Computed values

r2SCAN+rVV10 with HSE06 band edges gives trigonal MgO2H2(0001) on a rhombohedral Sb2Te2Se(0001) substrate an Ev(MgO2H2) - Ev(Sb2Te2Se) of -1.03 eV and an Ec(MgO2H2) - Ec(Sb2Te2Se) of 5.31 eV.
r2SCAN+rVV10 with HSE06 band edges predicts that cubic BaF2(111) on an orthorhombic SiS2(100) substrate has an Ev(BaF2) - Ev(SiS2) of -2.43 eV and an Ec(BaF2) - Ec(SiS2) of 2.53 eV.